First-principles data

We ran MACE-MPA-0 (machine-learned potential) on I substituting for S (site 3 of 7) in TaW3S7Te in P1 (1 in 14) (remark: doubtful: it includes the strain energy of another functional's geometry) and found that its energy of substitution is 1.25 eV.
We ran r²SCAN on a (1 0 1)-oriented surface of α″-Fe8N (4.1 Å film) and found that its density of states within about 0.2 eV of the Fermi energy is 0.659 states/eV per atom, its spin polarisation in the vicinity of the Fermi level is -58.56 % and its largest single-site spin moment (m_max) is 3.079 μ_B.
We ran LDA on a (1 1 0)-oriented surface of tetragonal Bi2SnZn in I-42d (9.1 Å film) (remark: doubtful: the gap is so narrow that the bands may be crossed or inverted) and found that its calculated direct gap E_g,dir is 0.400 eV.
When hexagonal PdRhAs in P-62m is calculated with r2SCAN+D3(BJ), the density of states within about 0.2 eV of the Fermi energy is 0.258 states/eV per atom.
When the (100) surface of CaPtAuAl2 in P4/nmm (6.4 Å film) is calculated with GGA-PBEsol (remark: doubtful), the density of states within about 0.2 eV of the Fermi energy is 0.382 states/eV per atom.
When triclinic Nb2MgCa3N6 in P1 is calculated with HSE, the reciprocal of the direction-averaged inverse hole effective mass is 0.683 m_e.
We ran HSE on a (11-20)-oriented surface of trigonal Ni3CoFe2 in P-3m1 (4.9 Å film) (remark: doubtful: the cells may be in different spin or electronic states, so their differences needn't come from the stated change) and found that its net magnetic moment μ is 1.80 μB/atom.
When tetragonal Pd4Pt2ZrHf in P4/mmm is calculated with r2SCAN-L (remark: doubtful: it includes the strain energy of another functional's geometry), the energy of mixing ΔE_mix (reference states: HfPtPd2 and ZrPtPd2, both in space group P4/mmm) is 1.451 meV per atom.
When an In substitutional on Ge (In_Ge) (4-fold site) in tetragonal GaNi4Sc2Ge3 in P-4m2 (1 in 12) is calculated with GGA-PBEsol, the energy of substitution is 1.10 eV.
When hexagonal ZnAgHf in P-62m is calculated with HSEsol, the density of states within about 0.4 eV of the Fermi energy is 0.468 states/eV per atom.
We ran r²SCAN on a (11-20)-oriented surface of rhombohedral Pb5STe4 in R-3m (9.0 Å film) and found that its calculated energy gap is 1.30 eV.
When a neutral Sc vacancy (V_Sc) in rhombohedral ScYO3 in R-3 (40-atom cell, from the pure elements) is calculated with SevenNet-0 (machine-learned potential), the E_f is 13.07 eV.
When a (10-10)-oriented surface of hexagonal Ni2Nb in P63/mmc (8.2 Å film) is calculated with HSE03 (remark: doubtful: it includes the strain energy of another functional's geometry), the surface formation energy is 2.32 J/m².
When orthorhombic Au2Cu3Pd3 in Cmmm is calculated with GGA-PBEsol, the volume per atom is 14.0 A^3/atom.
When a sheet of TiF in R-3m (2 layers) is calculated with rVV10, the density of states within about 0.2 eV of the Fermi energy is 0.365 states/eV per atom.
We ran r²SCAN on a sheet of SnReS4 in Pmma (2 layers) and found that its E_vac − E_F is 3.47 eV.
When neutral Ag on the Au site (Ag_Au) (site 3 of 4) in tetragonal SnAg2Au9 in P4/mmm (24-atom cell, from the pure elements) is calculated with vdW-DF3-opt2 (remark: doubtful: it includes the strain energy of another functional's geometry), the E_f is -0.08 eV.
We ran GGA-PBEsol on a neutral Ga-on-Mn antisite (11-fold site) in Mn3Ga4 in R-3m (28-atom cell) and found that its average outward breathing displacement of the defect's nearest neighbours is 0.065 Å and its largest host-atom relaxation distance is 0.161 Å.
We ran HSE on a (0 1 0)-oriented surface of double perovskite TiNiLa2O6 (5.5 Å film) and found that its largest single-site spin moment (m_max) is 1.697 μ_B.
We ran optPBE-vdW on an atomically thin sheet of monoclinic VSCl in C2/m (1 layer) and found that its largest single-site spin moment (m_max) is 1.870 μ_B.
We ran HSE on a (1 1 0)-oriented surface of tetragonal ZnFe in P4/mmm (7.1 Å film) and found that its calculated energy gap is 0.00 eV.
We ran rVV10 on neutral Cl on the N site (Cl_N) in triclinic VNCl4 in P-1 (36-atom cell, from the pure elements) and found that its E_f is -0.65 eV.
We ran HISS on a neutral K-on-Ag antisite in KAg2FeV2O8 in P-3 (42-atom cell) (remark: not the ground state) and found that its calculated widest band gap in the vicinity of the Fermi level is 3.919 eV, its calculated E_LUMO − E_HOMO is 3.919 eV, its total spin moment per cell is 15 μ_B and its largest single-site spin moment (m_max) is 4.250 μ_B.
We ran r²SCAN on Lu2NbVO8 in I-4m2 and found that its volume per atom is 13.5 A^3/atom.